According to r²SCAN, ZrTi3N4 (space group R-3m) has an energy of formation of -1.9 eV per atom.